Calculated properties

Q: What does PBEsol ΔSCF on r²SCAN geometries give for a H–Ga defect pair (H_{i}–Ga_{Mg}) in magnesium monoxide (MgO) (charge -2, atom: Mg with 1 H at 1.78 Å and 6 O at 2.13 to 2.24 Å, 1.8 Å from the defect) (remark: such values missed their lab check, which had only other elements; the frozen core may make Mg's shifts 10 to 20% too large)?
A: The Mg 2p XPS chemical shift relative to the defect-free host is -0.69 eV.